Calculated properties

## a-Ga2O3, reaction Ga-O + NH3 → Ga-NH2 + H-O of one molecule with one Ga-O bond, at one 1.78 Å bond picked for a low transition state, with the attacked Ga bonded to 4 O, and the leaving O to 2 Ga at an angle of 140° to the bond, before the molecule comes
r2SCAN+rVV10 results
remark: a learned potential made the glass
Bader charge on the attacked Ga atom: 1.94 e
Bader charge on the leaving O atom: -1.29 e